DFT results

ωB97M-V//r2SCAN+rVV10 gives the etch step (*O)2SiF2 + HF(g) + NH3(g) → (*O)SiF3 + *OH + NH3(g) (HF breaking the Si-O back bond, with NH3 as the proton's relay; once the site has reacted with 1 HF) on amorphous SiO2 with 4.1 OH per nm² (at a site where one Si atom starts bonded to F at 1.57, F at 1.57, O at 1.61, O at 1.61 Å, 1.45 nm² cell) (remark: not checked against measurements; one patch of a glass that a learned potential made; one site of one small amorphous model; the surface is metastable, as it has a lower form) a reaction energy (from the separated reactants to the separated products) of -0.34 eV, a reaction energy (from the separated reactants to the separated products, at the best site found) of -0.58 eV and a reaction energy (from the separated reactants to the adsorbed products, before desorption) of -1.02 eV.
r2SCAN predicts that substitutional fluorine on the oxygen site adjacent to substitutional yttrium on the hafnium site in baddeleyite-type HfO2 (lowest-energy structure taken separately for each charge) (remark: the supercell may bias an open shell's anisotropy; not checked against measurements) has a slope of the formation energy with tensile biaxial strain in the (001) plane (charge -1, Fermi level at the valence band top) of -149 meV/% and a slope of the formation energy with tensile strain under uniaxial stress along [100] (charge -1, Fermi level at the valence band top) of -109 meV/%.
r2SCAN with HSE06 band edges gives substitutional germanium on the zinc site in zinc-blende ZnS (remark: a charge may not be stable) a zero phonon line (electron capture at charge +1) of 1.70 eV, a relaxation energy (electron capture at charge +1) of 0.54 eV, a mean phonon energy (electron capture at charge +1) of 36 meV, a lower bound on the Huang Rhys factor (electron capture at charge +1) of 15.2, a classical barrier to nonradiative capture (electron capture at charge +1) of 0.63 eV and an emission width at 300 K (electron capture at charge +1) of 0.42 eV.
RPBE//r2SCAN+rVV10 gives the reaction O(surface) + H2S(g) → S(surface) + H2O(g) on initially bare rutile TiO2(110), after replacing 5.2 O per nm² by S (1.15 nm² surface cell) (remark: not checked against measurements; sensitive to the slab's thickness) a mean reaction energy (from zero up to this coverage) of 0.86 eV and a mean reaction energy (from 3.5 per nm² up to this coverage) of 0.98 eV.